{"formula": "ordered Ba0.5Sr0.5TiO3", "sg": "#123", "xc": "DFT-r2SCAN", "lattice constant a [Å]": 3.957, "c [Å]": 7.909, "density ρ [g/cm3]": 5.588, "average distance from each atom to its closest neighbor [Å]": 2.130, "mean Ba–neighbor distance (12 nearest neighbors) [Å]": 2.827}
{"formula": "2H-MoS2", "sg": "#194", "case": "Fe_Mo, 1-in-8 doping, with +1% equibiaxial strain parallel to (0001)", "xc": "PBE+D3(BJ)", "lattice constant a [Å]": 3.179, "c [Å]": 11.96, "⟨d_NN⟩ (dopant site, 6-fold coordination) [Å]": 2.332, "ΔV_atom/V_atom [%]": -0.565}
{"formula": "PbSe", "case": "two-dimensional structure", "xc": "DFT-r2SCAN", "lattice constant a [Å]": 4.384, "average distance from each atom to its closest neighbor [Å]": 2.792, "height difference Δz between the highest and lowest atoms [Å]": 2.818, "mean Se–neighbor distance (5 nearest neighbors) [Å]": 3.039}
{"formula": "ordered In0.5Ga0.25Al0.25N", "sg": "#6", "case": "Pb_Ga, sublattice concentration 1/4", "xc": "DFT-PBE", "lattice constant a [Å]": 5.535, "lattice constant b [Å]": 3.395, "c [Å]": 5.922, "⟨d_NN⟩ (dopant site, 4-fold coordination) [Å]": 2.256, "ΔV_atom/V_atom [%]": 3.494}
{"formula": "RuAl2", "sg": "#123", "case": "Ge_Al, sublattice concentration 1/16", "xc": "DFT-PBEsol", "lattice constant a [Å]": 4.182, "c [Å]": 2.837, "⟨d_NN⟩ (dopant site, 10-fold coordination) [Å]": 2.761, "ΔV_atom/V_atom [%]": -0.020}
{"formula": "ordered Mg0.5Zn0.5O", "sg": "#40", "case": "In_Zn (site 1 of 2), sublattice concentration 1/8", "xc": "DFT-PBE", "lattice constant a [Å]": 6.633, "lattice constant b [Å]": 8.003, "c [Å]": 7.937, "⟨d_NN⟩ (dopant site, 4-fold coordination) [Å]": 2.128, "ΔV_atom/V_atom [%]": 2.657}
{"formula": "GaAlAsSb", "sg": "P3m1", "xc": "DFT-r2SCAN", "lattice constant a [Å]": 4.163, "c [Å]": 6.881, "density ρ [g/cm3]": 4.718, "average distance from each atom to its closest neighbor [Å]": 2.514, "mean Sb–neighbor distance (4 nearest neighbors) [Å]": 2.618}
{"formula": "otavite (CdCO3)", "case": "B_C, 16.7% B doping", "xc": "DFT-PBEsol", "lattice constant a [Å]": 4.960, "c [Å]": 16.21, "⟨d_NN⟩ (dopant site, 3-fold coordination) [Å]": 1.372, "ΔV_atom/V_atom [%]": 0.183}
{"formula": "TaSiC2", "sg": "P3m1", "case": "Nb substituting for Ta (site 1 of 2), 1 in 8", "xc": "DFT-PBE", "lattice constant a [Å]": 3.221, "c [Å]": 11.02, "⟨d_NN⟩ (dopant site, 4-fold coordination) [Å]": 2.092, "ΔV_atom/V_atom [%]": -0.015}
{"formula": "Ag3Au3Sn2", "sg": "#187", "case": "In_Sn (site 2 of 2), sublattice concentration 1/6", "xc": "DFT-r2SCAN", "lattice constant a [Å]": 6.082, "c [Å]": 4.728, "⟨d_NN⟩ (dopant site, 12-fold coordination) [Å]": 2.977, "ΔV_atom/V_atom [%]": -0.342}
{"formula": "MnCoPdNi", "sg": "#47", "case": "Zn_Ni, 12.5% Zn doping", "xc": "DFT-PBE", "lattice constant a [Å]": 3.676, "lattice constant b [Å]": 3.713, "c [Å]": 3.752, "⟨d_NN⟩ (dopant site, 12-fold coordination) [Å]": 2.655, "ΔV_atom/V_atom [%]": 0.788}
{"formula": "P", "case": "Ge substituting for P in a sheet, 1 in 32", "xc": "DFT-r2SCAN", "lattice constant a [Å]": 3.290, "height difference Δz between the highest and lowest atoms [Å]": 1.311, "⟨d_NN⟩ (dopant site, 3-fold coordination) [Å]": 2.321, "per-atom area change ΔA/A_0 [%]": 1.405}